crystal & case & method & remark & result \\
\hline
amorphous 1:4:1 indium-gallium-zinc oxide & O atom (bonded to 3 Ga; 3.49 Å from the defect) at an O vacancy (charge +2; the missing O was bonded to 3 Ga; nearest metals Ga at 2.4 Å, Ga at 2.7 Å, Ga at 2.9 Å, Ga at 3.3 Å and Ga at 3.5 Å) & DFT (r2SCAN) & such values missed their lab check; a learned potential made the glass & quadrupole coupling C_Q of ¹⁷O 6.28 MHz; field-gradient asymmetry η 0.25 \\
amorphous In-Zn oxide (In:Zn = 5:1) & O atom (bonded to 4 In at 2.14 to 2.29 Å), defect-free, quenched sample 3 & LAK on r2SCAN geometries & such values missed their lab check; a learned potential made the glass & quadrupole coupling C_Q of ¹⁷O 1.59 MHz \\
amorphous In-Ga-Zn oxide (In:Ga:Zn = 2:3:1) & O atom (bonded to 2 Ga and 1 Zn; 3.69 Å from the defect) at an O vacancy holding one H (charge -1; as H on metal; the missing O was bonded to 1 In, 2 Ga and 1 Zn; nearest metals Ga at 1.6 Å, Ga at 1.8 Å, Zn at 2.5 Å, In at 2.8 Å and Ga at 3.3 Å) & HSE06 on r2SCAN geometries & such values missed their lab check; a learned potential made the glass; metals trap two of the electrons, and in HSE06 such forms are almost never as stable as charge +1; the sign means little, as η is near 1 & quadrupole coupling C_Q of ¹⁷O -5.32 MHz \\
indium gallium oxide (amorphous, 1 In per 2 Ga) & O atom (bonded to 2 In and 1 Ga; 3.93 Å from the defect) at interstitial H (charge +1; as a hydroxyl; nearest metals Ga at 2.4 Å, In at 2.6 Å, Ga at 3.1 Å, Ga at 3.2 Å and In at 3.2 Å) & DFT (r2SCAN) & such values missed their lab check; a learned potential made the glass; includes a lasting rearrangement of the glass & quadrupole coupling C_Q of ¹⁷O 6.77 MHz; field-gradient asymmetry η 0.11 \\
gallium zinc oxide (amorphous, 2 Ga per 1 Zn) & O atom (bonded to 3 Ga at 1.80 to 1.97 Å), melt-quench model no. 5, without defects & r2SCAN with semicore states & such values missed their lab check; a learned potential made the glass & quadrupole coupling C_Q of ¹⁷O 5.84 MHz \\
amorphous In-Ga oxide (In:Ga = 2:1) & O atom (bonded to 3 In and 1 Ga at 1.90 to 2.32 Å), defect-free, quenched sample 3 & r2SCAN with semicore states & such values missed their lab check; a learned potential made the glass; the sign means little, as η is near 1 & quadrupole coupling C_Q of ¹⁷O -1.88 MHz \\
amorphous 1:1:2 indium-gallium-zinc oxide & O atom (bonded to 2 Ga and 1 Zn; 3.51 Å from the defect) at an O vacancy (charge +2; the missing O was bonded to 1 Ga and 2 Zn; nearest metals Zn at 2.4 Å, Zn at 2.5 Å, Ga at 3.0 Å, Zn at 3.1 Å and Ga at 3.3 Å) & HSE06 on r2SCAN geometries & such values missed their lab check; a learned potential made the glass & quadrupole coupling C_Q of ¹⁷O 4.37 MHz \\
indium zinc oxide (amorphous, 2 In per 1 Zn) & O atom (bonded to 4 In; 2.12 Å from the defect) at an O vacancy holding two H (charge +2; as one H on metal and a hydroxyl; the missing O was bonded to 3 In and 1 Zn; nearest metals In at 2.1 Å, In at 2.1 Å, In at 2.6 Å, Zn at 2.9 Å and In at 3.2 Å) & DFT (r2SCAN) & such values missed their lab check; a learned potential made the glass & quadrupole coupling C_Q of ¹⁷O 2.92 MHz; field-gradient asymmetry η 0.54 \\
indium gallium oxide (amorphous, 1 In per 5 Ga) & O atom (bonded to 3 Ga; to 1 In and 3 Ga without the defect; 2.81 Å from the defect) at an O vacancy (charge +2; the missing O was bonded to 3 Ga; nearest metals Ga at 2.1 Å, Ga at 2.5 Å, Ga at 2.8 Å, Ga at 3.1 Å and Ga at 3.2 Å) & HSE06 on r2SCAN geometries & such values missed their lab check; a learned potential made the glass & quadrupole coupling C_Q of ¹⁷O 2.67 MHz \\
amorphous In-Ga-Zn oxide (In:Ga:Zn = 3:2:1) & O atom (bonded to 2 In, 1 Ga and 1 Zn; 3.29 Å from the defect) at an O vacancy (charge 0; the missing O was bonded to 1 In, 2 Ga and 1 Zn; nearest metals In at 1.6 Å, Ga at 1.6 Å, Ga at 2.7 Å, Zn at 3.1 Å and Ga at 3.2 Å) & DFT (r2SCAN) & such values missed their lab check; a learned potential made the glass; the structure isn't a minimum in HSE06 & quadrupole coupling C_Q of ¹⁷O 3.82 MHz; field-gradient asymmetry η 0.17 \\
amorphous In-Ga-Zn oxide (In:Ga:Zn = 2:1:3) & O atom (bonded to 1 In, 1 Ga and 2 Zn at 1.84 to 2.15 Å), defect-free, quenched sample 7 & LAK on r2SCAN geometries & such values missed their lab check; a learned potential made the glass & quadrupole coupling C_Q of ¹⁷O -2.31 MHz \\
amorphous 4:1:1 indium-gallium-zinc oxide & O atom (bonded to 3 In; 3.53 Å from the defect) at an O vacancy (charge 0; the missing O was bonded to 4 In; nearest metals In at 1.6 Å, In at 1.9 Å, In at 2.0 Å, In at 2.7 Å and In at 3.6 Å) & LAK on r2SCAN geometries & such values missed their lab check; a learned potential made the glass & quadrupole coupling C_Q of ¹⁷O 3.25 MHz \\
amorphous Ga-Zn oxide (Ga:Zn = 1:5) & O atom (bonded to 4 Zn; 3.24 Å from the defect) at an O vacancy holding two H (charge 0; as two H on metals; the missing O was bonded to 4 Zn; nearest metals Zn at 1.6 Å, Zn at 2.1 Å, Zn at 2.1 Å, Zn at 2.7 Å and Zn at 3.5 Å) & HSE06 on r2SCAN geometries & such values missed their lab check; a learned potential made the glass; includes a lasting rearrangement of the glass & quadrupole coupling C_Q of ¹⁷O 1.08 MHz \\
indium zinc oxide (amorphous, 1 In per 1 Zn) & O atom (bonded to 2 In and 2 Zn; 3.86 Å from the defect) at interstitial H (charge +1; as a hydroxyl; nearest metals Zn at 2.3 Å, Zn at 2.3 Å, Zn at 2.6 Å, In at 2.6 Å and In at 2.8 Å) & HSE06 on r2SCAN geometries & such values missed their lab check; a learned potential made the glass & quadrupole coupling C_Q of ¹⁷O -2.03 MHz \\
amorphous In-Ga-Zn oxide (In:Ga:Zn = 2:1:2) & O atom (bonded to 2 In and 1 Zn; 2.80 Å from the defect) at an O vacancy (charge +2; the missing O was bonded to 2 In, 1 Ga and 1 Zn; nearest metals Ga at 1.6 Å, Zn at 2.1 Å, In at 2.6 Å, In at 2.8 Å and Zn at 3.4 Å) & LAK on r2SCAN geometries & such values missed their lab check; a learned potential made the glass & quadrupole coupling C_Q of ¹⁷O 5.66 MHz \\
non-crystalline Ga$_{2}$O$_{3}$ & O atom (bonded to 3 Ga; 3.80 Å from the defect) at interstitial H (charge +1; as a hydroxyl; nearest metals Ga at 2.4 Å, Ga at 2.5 Å, Ga at 2.8 Å, Ga at 3.0 Å and Ga at 3.1 Å) & LAK on r2SCAN geometries & such values missed their lab check; a learned potential made the glass; includes a lasting rearrangement of the glass & quadrupole coupling C_Q of ¹⁷O 5.29 MHz \\
amorphous 1:3:6 indium-gallium-zinc oxide & O atom (bonded to 2 Ga and 1 Zn; 3.10 Å from the defect) at an O vacancy holding one H (charge -1; as H on metal; the missing O was bonded to 1 Ga and 3 Zn; nearest metals Zn at 1.5 Å, Ga at 1.7 Å, Zn at 2.0 Å, Zn at 2.3 Å and Ga at 3.4 Å) & LAK on r2SCAN geometries & such values missed their lab check; a learned potential made the glass; metals trap two of the electrons, and in HSE06 such forms are almost never as stable as charge +1; the sign means little, as η is near 1 & quadrupole coupling C_Q of ¹⁷O 4.02 MHz \\
indium zinc oxide (amorphous, 1 In per 2 Zn) & O atom (bonded to 2 In and 2 Zn; 2.90 Å from the defect) at an O vacancy holding two H (charge +2; as one H on metal and a hydroxyl; the missing O was bonded to 1 In and 3 Zn; nearest metals Zn at 1.9 Å, Zn at 2.0 Å, In at 2.2 Å, Zn at 2.2 Å and Zn at 2.8 Å) & LAK on r2SCAN geometries & such values missed their lab check; a learned potential made the glass; the sign means little, as η is near 1 & quadrupole coupling C_Q of ¹⁷O -2.29 MHz \\
amorphous 2:1:1 indium-gallium-zinc oxide & O atom (bonded to 2 In and 1 Zn; 3.46 Å from the defect) at an O vacancy with one H 2.1 Å away (charge -1; as H on metal; the missing O was bonded to 2 In and 1 Ga; the metals nearest to the vacant site are Ga at 1.5 Å, In at 1.7 Å, In at 2.3 Å, Ga at 3.8 Å and In at 3.9 Å) & HSE06 on r2SCAN geometries & such values missed their lab check; a learned potential made the glass; metals trap two of the electrons, and in HSE06 such forms are almost never as stable as charge +1; the sign means little, as η is near 1 & quadrupole coupling C_Q of ¹⁷O -4.06 MHz \\
amorphous 5:1:6 indium-gallium-zinc oxide & O atom (bonded to 4 In at 2.16 to 2.24 Å), melt-quench model no. 6, without defects & LAK on r2SCAN geometries & such values missed their lab check; a learned potential made the glass & quadrupole coupling C_Q of ¹⁷O -1.39 MHz \\
amorphous 1:2:1 indium-gallium-zinc oxide & O atom (bonded to 3 In and 1 Zn at 1.96 to 2.39 Å), melt-quench model no. 8, without defects & r2SCAN with semicore states & such values missed their lab check; a learned potential made the glass; the sign means little, as η is near 1 & quadrupole coupling C_Q of ¹⁷O -2.20 MHz \\
indium zinc oxide (amorphous, 1 In per 5 Zn) & O atom (bonded to 1 In and 4 Zn; 3.63 Å from the defect) at an O vacancy holding one H (charge +1; as H on metal; the missing O was bonded to 2 In and 2 Zn; nearest metals Zn at 1.9 Å, In at 2.2 Å, In at 2.4 Å, Zn at 2.7 Å and Zn at 3.6 Å) & HSE06 on r2SCAN geometries & such values missed their lab check; a learned potential made the glass; the sign means little, as η is near 1 & quadrupole coupling C_Q of ¹⁷O 2.78 MHz \\
gallium zinc oxide (amorphous, 5 Ga per 1 Zn) & O atom (bonded to 2 Ga and 1 Zn; 3.24 Å from the defect) at an O vacancy holding one H (charge +1; as H on metal; the missing O was bonded to 3 Ga; nearest metals Ga at 1.7 Å, Ga at 2.7 Å, Ga at 2.8 Å, Ga at 3.1 Å and Ga at 3.4 Å) & LAK on r2SCAN geometries & such values missed their lab check; a learned potential made the glass & quadrupole coupling C_Q of ¹⁷O 4.16 MHz \\
amorphous InGaZnO4 of low density (4.75 g/cm³) & O atom (of a hydroxyl; neighbours Zn at 1.93 Å (which has 4 O), In at 2.06 Å (5 O); H at 0.972 Å; 0.97 Å from the defect) at interstitial H (charge -1; as a hydroxyl; nearest metals In at 2.5 Å, Zn at 2.7 Å, Zn at 2.7 Å, In at 3.6 Å and Ga at 3.6 Å) & LAK on r2SCAN geometries & such values missed their lab check; a learned potential made the glass; metals trap two of the electrons, and in HSE06 such forms are almost never as stable as charge +1 & quadrupole coupling C_Q of ¹⁷O -6.85 MHz; field-gradient asymmetry η 0.47 \\
indium zinc oxide (amorphous, 1 In per 3 Zn) & O atom (bonded to 1 In and 3 Zn; 3.12 Å from the defect) at an O vacancy with one H 3.2 Å away (charge -1; as H on metal; the missing O was bonded to 4 Zn; the metals nearest to the vacant site are Zn at 1.5 Å, Zn at 1.6 Å, Zn at 2.0 Å, Zn at 2.7 Å and Zn at 3.2 Å) & DFT (r2SCAN) & such values missed their lab check; a learned potential made the glass; it may ionize in a larger cell; metals trap two of the electrons, and in HSE06 such forms are almost never as stable as charge +1 & quadrupole coupling C_Q of ¹⁷O -3.37 MHz; field-gradient asymmetry η 0.30 \\
indium gallium oxide (amorphous, 3 In per 1 Ga) & O atom (bonded to 4 In; 3.57 Å from the defect) at an O vacancy holding one H (charge +1; as H on metal; the missing O was bonded to 3 In and 1 Ga; nearest metals In at 2.0 Å, In at 2.4 Å, Ga at 2.5 Å, In at 2.6 Å and In at 2.8 Å) & LAK on r2SCAN geometries & such values missed their lab check; a learned potential made the glass; includes a lasting rearrangement of the glass & quadrupole coupling C_Q of ¹⁷O -0.98 MHz \\
amorphous 3:1:1 indium-gallium-zinc oxide & O atom (bonded to 2 In, 1 Ga and 1 Zn; 3.30 Å from the defect) at an O vacancy holding two H (charge +2; as one H on metal and a hydroxyl; the missing O was bonded to 1 In and 2 Ga; nearest metals Ga at 1.9 Å, Ga at 2.2 Å, In at 2.8 Å, In at 3.4 Å and In at 3.5 Å) & LAK on r2SCAN geometries & such values missed their lab check; a learned potential made the glass & quadrupole coupling C_Q of ¹⁷O -2.03 MHz \\
amorphous 1:3:2 indium-gallium-zinc oxide & O atom (bonded to 2 Ga and 1 Zn; 3.95 Å from the defect) at an O vacancy with one H 3.8 Å away (charge -1; as H on metal; the missing O was bonded to 3 Ga; the metals nearest to the vacant site are Ga at 1.4 Å, In at 2.1 Å, Zn at 2.4 Å, Ga at 3.3 Å and Ga at 3.4 Å) & DFT (r2SCAN) & such values missed their lab check; a learned potential made the glass; metals trap two of the electrons, and in HSE06 such forms are almost never as stable as charge +1 & quadrupole coupling C_Q of ¹⁷O 4.80 MHz; field-gradient asymmetry η 0.54 \\
indium gallium oxide (amorphous, 1 In per 1 Ga) & O atom (bonded to 2 In and 1 Ga; 3.65 Å from the defect) at interstitial H (charge +1; as a hydroxyl; nearest metals Ga at 2.4 Å, Ga at 2.5 Å, Ga at 2.5 Å, Ga at 2.6 Å and In at 3.2 Å) & DFT (r2SCAN) & such values missed their lab check; a learned potential made the glass & quadrupole coupling C_Q of ¹⁷O 5.35 MHz; field-gradient asymmetry η 0.71 \\
amorphous Ga-Zn oxide (Ga:Zn = 1:2) & O atom (bonded to 4 Zn; 2.73 Å from the defect) at an O vacancy holding two H (charge 0; as two H on metals; the missing O was bonded to 1 Ga and 3 Zn; nearest metals Ga at 1.8 Å, Zn at 2.1 Å, Zn at 2.2 Å, Zn at 3.1 Å and Zn at 3.2 Å) & LAK on r2SCAN geometries & such values missed their lab check; a learned potential made the glass; includes a lasting rearrangement of the glass & quadrupole coupling C_Q of ¹⁷O -2.30 MHz \\
amorphous 5:1:3 indium-gallium-zinc oxide & O atom (bonded to 2 In and 2 Zn; 2.59 Å from the defect) at interstitial H (charge -1; as H on metal; nearest metals In at 1.8 Å, In at 1.9 Å, Zn at 2.7 Å, Zn at 3.4 Å and In at 3.4 Å) & DFT (r2SCAN) & such values missed their lab check; a learned potential made the glass; usually not the lowest form at this charge; includes a lasting rearrangement of the glass & quadrupole coupling C_Q of ¹⁷O -0.82 MHz; field-gradient asymmetry η 0.76 \\
amorphous In-Ga-Zn oxide (In:Ga:Zn = 10:1:1) & O atom (bonded to 4 In at 2.13 to 2.35 Å), defect-free, quenched sample 5 & r2SCAN with semicore states & such values missed their lab check; a learned potential made the glass; the sign means little, as η is near 1 & quadrupole coupling C_Q of ¹⁷O -3.09 MHz \\